Computed values

RPBE//r2SCAN+rVV10 gives the etch step (*O)2SiF2 + HCl(g) → (*O)SiClF2 + *OH (HCl breaking the Si-O back bond; once the site has reacted with 1 HF) on α-SiO2 (cristobalite) (101) functionalized with 4.9 NH2 groups per nm² (1.63 nm² cell) (remark: r2SCAN+rVV10 missed its lab check on barriers; the surface is metastable, as it has a lower form) a transition-state energy (relative to the separated reactants) of 1.45 eV and a reverse barrier (from an intermediate) of 0.48 eV.
r²SCAN predicts that an ordinary near-interface As–As bond in Al2O3/GaAs(001) (As-terminated substrate) (1.5 Å into the GaAs from interface 2, the lower As-terminated (001) face of GaAs against Al2O3, at a site bonded to 1 Al + 1 As + 2 Ga) (remark: one site in one model; shallow levels aren't counted; a lower state of another sort isn't counted) has a stable charge across the gap of GaAs of 0.00 e.
BEEF-vdW on rescaled rev-vdW-DF2 geometries gives inward diffusion of P at the TiN(100) surface (1.4 P atoms/nm², from its most stable site on the surface to that 2.15 to 4.3 Å deep) (remark: not checked against measurements; the saddle leads to a state with a displaced host atom) an overall barrier (without zero-point energy) of 8.88 eV.
r2SCAN+rVV10 gives a surface Mo atom (bonded to H and 10 Mo; level with the adsorbate-free surface's top heavy atom; one of 2 alike) beside reacted SiH3 (split into SiH (on Mo) and 2 × H (on Mo)) on clean Mo(110) (coverage 0.89 per nm²) (remark: other products may be lower) a bond length Mo-H of 1.90 Å, a shortest bond length Mo-Mo of 2.65 Å and a longest bond length Mo-Mo of 3.15 Å.
r²SCAN gives Sb on Si's site next to interstitial F in zinc-blende SiGe (space group F-43m) (an ordered alloy, charge 0, Cs symmetry, local vibrational mode: the 4th highest of 5 found about its light atoms, in a phonon gap) (remark: the defect has a further local mode, which wasn't calculated) a share of the mode's kinetic energy (on the defect's F) of 0.49, a share of the mode's kinetic energy (on a Si 1.84 Å from the defect's F) of 0.16, a share of the mode's kinetic energy (on a nearby Ge, the higher in share of 2 such) of 0.11, a share of the mode's kinetic energy (on a nearby Ge, the lower in share of 2 such) of 0.09 and an angle of the motion from a ⟨100⟩ direction (for the defect's F) of 11 degrees.
binary-encounter-Bethe (BEB) theory on G0W0 levels//ωB97X-D3(BJ) gives gaseous Ru(allyl)2 (name: bis(allyl)ruthenium) (remark: not checked against measurements; a ground state's spin is unsure) a total electron-impact ionization cross section at 50 eV of 24.2 Å², a total electron-impact ionization cross section at 70 eV of 25.0 Å², a total electron-impact ionization cross section at 100 eV of 24.1 Å², a total electron-impact ionization cross section at 200 eV of 18.9 Å², a total electron-impact ionization cross section at 500 eV of 11.0 Å² and a total electron-impact ionization cross section at 1000 eV of 6.64 Å².
HSE06//r2SCAN+rVV10 predicts that the surface obtained by adsorbing 7.5 HCl per nm² on bare a-HfO2 (1.20 nm² cell) (remark: a rebuilt layer, which a real surface needn't reach; one patch of a glass that a learned potential made) has a shift of the vacuum level from the unmodified surface (against the potential deep in the slab) of 1.26 eV.
r²SCAN gives an O atom (bonded to 1 In and 2 Ga; 2.98 Å from the defect) at interstitial H (charge -1; as H on metal; nearest metals Ga at 1.7 Å, Ga at 1.9 Å, In at 3.3 Å, Ga at 3.4 Å and Ga at 3.4 Å) in a-In-Ga-O (cation ratio In:Ga = 1:2) (remark: not checked against measurements; a learned potential made the glass; usually not the lowest form at this charge; without the cell's charged background, about 0.2 eV higher per unit of positive charge; with the core hole its sign may differ) an initial-state O 1s binding-energy shift (relative to its element's mean in the defect-free film) of -0.56 eV and an initial-state O 1s binding-energy shift (relative to the same atom without the defect) of -0.07 eV.